Q: What does Eliashberg theory (on r2SCAN's linear response, with PBEsol's spin-orbit correction) give for Zr4AlSnC2 (P-6m2)?
A: The electronic heat capacity coefficient calculated with r2SCAN, after any correction for spin-orbit interaction is 7.19 mJ/(mol K²), the superconducting transition temperature from anisotropic Eliashberg theory in r2SCAN, including any correction for spin-orbit coupling is 0.4 K, the electron-phonon coupling constant λ is 0.33, the isotropic Eliashberg T_c is 0.0 K, the λ⟨ω²⟩ (r2SCAN, with any SOC correction) is 243 meV² and the ω_log (r2SCAN, with any SOC correction) is 17.4 meV.

Task: estimate the r2SCAN+rVV10 result for a (010) slab of magnesium cadmium selenide (Mg2CdSe3) (Cmc2_1, no. 36).
Answer: specific surface energy 0.53 J m-2

Q: What does HSE06 hybrid DFT give for Li2FeF6 (P42/mnm)?
A: The calculated smallest direct gap is 2.53 eV.

Task: estimate the r2SCAN with independent particles and HSE06's gap, at long wavelengths result for Ba2GeTe2Se2 (P2_1/m, no. 11).
Answer: long-wavelength birefringence in the independent-particle approximation 0.182 and index of refraction n(λ → ∞) at the independent-particle level 2.55